First-principles data

According to r2SCAN+U, HgNi3O4 [P63/mmc] has a ρ of 8.43 g/cc and an energy above the convex hull of competing phases of 24 meV/atom. At the r2SCAN+U level, CoO₂ [Ia3̄] shows a ρ of 3.25 g/cc. According to r2SCAN, Cs₃Ag₂AuBi₂ [C2/m] has a ρ of 6.58 g/cc, an energy above the convex hull of competing phases of 14 meV/atom and an atomisation energy per atom of 2.36 eV/atom. According to r2SCAN, WGaSi [P4/nmm] has a ΔE_f of -0.10 eV/atom. According to r2SCAN, Y2AlO4 [I4/mmm] has a net magnetic moment μ of 0.00 Bohr magnetons per atom. At the r2SCAN level, W₂Re₁₀C₇ [P6₃/mmc] shows an atomic volume of 11.3 Å³ per atom. According to r2SCAN, the (112̄2) face of Co₂TiIn [P6₃/mmc] has a γ_surf of 1.84 J m⁻². At the r2SCAN+rVV10 level, ZnSnSe2 [Pna21] shows an atomic volume of 25.8 Å³ per atom. At the r2SCAN+D4 level, Bi₂ZnTiO₆ [R3] shows a ΔE_f of -2.02 eV/atom. At the r2SCAN level, Sr₃ZnSb₃ [P1̄] (spin polarization neglected) shows an atomic volume of 33.5 Å³ per atom. At the r2SCAN level, Mn₂IrAl [Pmmn] shows an atomic volume of 13.9 Å³ per atom. According to HSE06, TiMoCo2Ge2 [I-42d] has a theoretical band-gap energy of 1.33 eV.